Simulation summary

| Formula | Space group | System | Method | Remark | Result |
|---|---|---|---|---|---|
| elementary step RuCl4* → RuCl3* + Cl* on O-covered Ru(0001) with 9.8 preadsorbed O atoms per nm² | - | slab area 1.02 × 10⁻¹⁴ cm² per cell | optB88-vdW//rev-vdW-DF2 | the same calculation in rev-vdW-DF2 missed its lab check on clean surfaces' barriers | activation energy from the adsorbed reactant 0.43 eV; apparent activation energy relative to the gas-phase reactant -2.10 eV; change in transition-state energy from the clean surface, with both energies relative to the gas 3.67 eV |
| 2H-AlN | - | lithium–scandium complex (Li_Al–Sc_Al), charge 0, spin 1, about Cs symmetry, nucleus: N with 4 Al at 1.88 to 1.90 Å, 2.92 Å from the atom with the most spin, mean of 2 alike | PBEsol on HSE06 geometries | - | ¹⁴N isotropic hyperfine coupling constant 0.84 MHz; ¹⁴N dipolar HFCC A_dip (A∥ = A_iso + 2A_dip) 1.37 MHz; ¹⁴N quadrupole coupling constant e²qQ/h 0.17 MHz; net spin within the atom's Voronoi cell 0.050 electrons |
| the transition state in the aqueous oxidation of the Ge-H bond of Ge(SiH3)3-H (a cluster model of SiGe) by H2O2 with NH3 | - | 3 further explicit waters, etchant at 1 mol/L, its parts already together, one-step oxidation; at this point: Ge-O forms, H-O forms, Ge-H breaks, O-O breaks and H transfer | ωB97M-V/SMD//B3LYP-D4 | probably too high, as this functional overestimates saddles with a long O-O bond | Wiberg bond order between the central Ge and the leaving H 0.62; q_IAO(central Ge) -0.11 e; leaving-hydrogen IAO charge 0.09 e; Wiberg bond index (WBI) for the incipient Ge–O bond 0.16 |
| the reaction SiH3N(CH3)2* → N(CH3)2* + SiH3* on Si-terminated NbSi2(10-12) precovered with 3.9 N(CH3)2 per nm² | - | 1.53 nm² cell | harmonic transition-state theory on rev-vdW-DF2 | this method missed its lab check on clean surfaces' barriers; the layer rearranges into a higher form than its reference, and a lower one may exist; the barrier may be far too high, as the top wasn't joined to the reactant; a lower path, on which other bonds change too, may exist; no saddle, as the path falls straight to the products; may be too fast, as any rise to the separated fragments isn't counted | log10 of the reactive sticking coefficient at 300 °C, neglecting site blocking by the layer -13.5 |
| RuAl | Pm-3m | interstitial iodine diffusion, in its equilibrium configuration I kicks out a host Al atom and occupies its site | r2SCAN + harmonic transition-state theory | not checked against measurements; the lowest interstitial has a host atom off its site, which may take a high barrier to reach; the small cell strains the interstitial, raising its energy; the small cell strains the saddle, raising its energy; most of the impurity would be trapped at vacancies, so a measured diffusivity would be lower; reaching this path from the most stable site may cost more | log₁₀ D (D in m²/s) at 100 °C -29.3; log₁₀ D (D in m²/s) at 400 °C -19.5; log₁₀ D (D in m²/s) at 800 °C -15.0; effective activation energy of diffusivity, −k_B d(ln D)/d(1/T), at 400 °C 1.63 eV; log10 of the diffusion pre-exponential factor D_0 (m²/s) at 400 °C -7.3 |
| Zn2SnO4 (P4122) with substitutional H_O on 1.56% of O sites, 7.7×10²⁰ /cm³ | - | supercell with periodic neutral dopants, first shell 3 Zn and 1 Sn, lattice vectors of the undoped host (r2SCAN), local symmetry 1, scalar-relativistic (no SOC) | LAK on r2SCAN geometries | not checked against measurements; the Fermi level is uncertain | Fermi energy E_F above the conduction-band minimum (CBM) 0.803 eV |
| otherwise H-covered 3C-SiC(001)-2×1 | - | reaction SiH2(g) + CH3* → CH2(SiH3)* (insertion in a surface bond) at a surface Si atom, a neighbouring Si bears H, 1.52 nm² cell | r2SCAN+rVV10 | - | new Si-C bond length in the product 1.87 Å; new Si-H bond length in the product 1.49 Å |
| amorphous In-Ga-Zn oxide (In:Ga:Zn = 4:1:1) | - | metal atom (of those within 4 Å) whose 1s level changes most at an O vacancy (charge +2) | r2SCAN ΔSCF | not checked against measurements; a learned potential made the glass; some sites include a lasting rearrangement of the glass | site-to-site variation (1σ) in the Zn 2p core-level shift across the 7 sites where the atom in question is Zn 0.21 eV |
| In-Zn-O in the amorphous phase (In:Zn at. ratio 1:2) | - | O atom (bonded to 1 In and 3 Zn; 3.12 Å from the defect) at an O vacancy holding two H (charge 0; as two H on metals; the missing O was bonded to 2 In and 1 Zn; nearest metals Zn at 1.8 Å, In at 1.9 Å, In at 2.4 Å, In at 3.1 Å and Zn at 3.6 Å) | r²SCAN | not checked against measurements; a learned potential made the glass; with the core hole its sign may differ | O 1s binding energy shift without final-state effects, relative to the O average in the defect-free film -0.10 eV; initial-state O 1s core-level binding energy shift relative to the same atom in the defect-free structure 0.03 eV |
| C-type Sc2O3 | - | scandium-vacancy-assisted migration of scandium-site germanium, path: the lowest for long-range travel, charge -2 | r²SCAN | not checked against measurements | migration energy barrier 2.35 eV |
| (110)-oriented CoF2 surface | - | reaction Co(CH3)2* → Co vacancy + Co(CH3)2(g) at a top Co atom (originally bonded to 5 F), periodic surface cell, 1.25 nm² in area | RPBE//r2SCAN+rVV10 | not checked against measurements; its electronic state is in doubt | E_des of the etch product 0.72 eV |
| monoclinic (P21/c) HfO2 with Al on 3.12% and Y on 3.12% of cation sites and compensating vacancies on 1.56% of O sites | - | unstressed, disorder represented by a single Hf30AlYO63 quasirandom cell | HSE06 | not checked against measurements | computed band gap E_g (counting any defect levels) 5.5 eV |
| InGaZnO4 | - | primary O recoil, layered Ga/Zn-ordered structure (b < a < c), PKA bonded to 2 Ga and 2 Zn, 182-atom supercell at 0 K, recoil along [0.39 -1 -0.17], 62° from aiming at a bonded neighbour, passing 0.5 Å from the O atom 4.2 Å ahead, one trajectory after a 14.3 eV recoil | r2SCAN molecular dynamics | - | number of Ga lattice sites left unoccupied 0.00; number of In lattice sites left unoccupied 0.00; number of O lattice sites left unoccupied 1; number of Zn lattice sites left unoccupied 0.00; final count of defect atoms (interstitials + shifted atoms + antisites) 2; number of replacement atoms (excluding antisites) 0.00 |
| subsurface interstitial B under the Nb(110) surface | - | 1.6 B atoms/nm², most stable site up to 2.15 Å deep | RPBE on rescaled rev-vdW-DF2 geometries | the same calculation in rev-vdW-DF2 missed its lab check on pure metals | absorption energy of B relative to BH3(g) − 3/2 H2(g) (negative = exothermic) -0.98 eV; ΔE vs. B(ads) -0.25 eV |
| amorphous indium gallium zinc oxide with an atomic ratio of In:Ga:Zn = 1:4:1 | - | O atom (bonded to 3 In; 3.41 Å from the defect) at interstitial H (charge +1; as a hydroxyl; nearest metals Zn at 2.4 Å, Ga at 2.5 Å, Ga at 2.5 Å, In at 2.7 Å and In at 2.8 Å) | r²SCAN | such values missed their lab check; a learned potential made the glass | C_Q (e²qQ/h) of ¹⁷O 4.29 MHz; η_Q 0.69 |
| otherwise unpassivated AlAs(110) surface | - | reaction H2(g) + Cl* → H* + HCl(g) (exchange with a surface group; the molecule's H atom bonds to the surface group's Cl atom, and the rest of the molecule stays on the surface) at a surface Al atom, neighbouring As atom carrying H, lateral cell area 1.36 nm² | r2SCAN+rVV10 | - | zero-point correction to E_ads before reaction 0.08 eV; zero-point energy correction to the reaction energy from the separated reactants to the separated products 0.05 eV |